Task: estimate the r²SCAN+rVV10 with HSE06 band edges result for CoAl(110) deposited on CaGa2As2(11-20) (remark: this method failed a lab check: a barrier's change between two metals on one substrate).
Answer: electron barrier 0.656 eV and hole barrier -0.253 eV

Task: estimate the r²SCAN+rVV10 result for Pm-3m NdZn(100) on Pmc21 ScAlN2(010) [wurtzite (10-10)] (remark: this method failed a lab check: work of separation).
Answer: work of separation 2.05 J/m²

Task: estimate the r²SCAN+rVV10 with HSE06 band edges result for VB2(10-11) deposited on hexagonal ZnS(10-10) [4H polytype] (remark: this method failed a lab check: a barrier's change between two metals on one substrate).
Answer: electron barrier 1.90 eV and hole barrier 1.54 eV

Q: What does r²SCAN+rVV10 give for Zr3Ti2CuBi3 [#193]?
A: The density is 9.56 g/cm³, the energy above competing phases is -3 meV/atom, the cohesive energy is 4.81 eV/atom and the states at Fermi level is 0.47 per eV per atom.

Q: What does r²SCAN+rVV10 with HSE06 band edges give for Fm-3m Al(110) on P-1 Fe3Al2Si3(001) (remark: this method failed a lab check: a barrier's change between two metals on one substrate)?
A: The electron barrier is 0.721 eV and the hole barrier is 0.283 eV.

Task: estimate the r²SCAN result for Al2O3 with a Mo3Zr metal gate (remark: a learned potential made the glass; this method failed a lab check: effective work function on HfO₂).
Answer: effective work function 3.69 eV

Task: estimate the r²SCAN+rVV10 result for I-4 Ni3P(110) on C2/m AlNbO4(110).
Answer: shortest distance across 1.96 Å and interface dipole 0.00222 eV

Q: What does GGA-PBEsol give for SrAu2Zn3 [P6/mmm]?
A: The volume is 18.9 Å³ per atom.